Computed values

amorphous In-Ga-Zn oxide (In:Ga:Zn = 4:1:1), O atom (bonded to 2 In and 1 Ga; 2.86 Å from the defect) at interstitial H (charge +1; as a hydroxyl; nearest metals In at 2.4 Å, In at 2.6 Å, In at 2.7 Å, Ga at 2.8 Å and Ga at 2.8 Å) by HSE06 on r2SCAN geometries (remark: such values missed their lab check; a learned potential made the glass; includes a lasting rearrangement of the glass) => oxygen-17 quadrupolar coupling C_Q 4.40 MHz